DFT results

With DD-PBE0 on HSE06 geometries, we obtain for the complex formed by a Li-on-Ga substitution and an In-on-Ga substitution in wurtzite GaN [P6₃mc] (charge 0, spin 1, about C1 symmetry, nucleus: Ga with 4 N at 1.92 to 1.94 Å, 1.94 Å from the atom with the most spin) (remark: the isotropic part lacks core polarization) an isotropic ⁶⁹Ga hyperfine coupling a of -50.6 MHz and an axial ⁶⁹Ga hyperfine coupling b (A∥ = a + 2b) of 0.92 MHz.